According to r²SCAN+U, orthorhombic AlMnF5 in No. 63 has a formation energy from the elements of -3.47 eV/atom.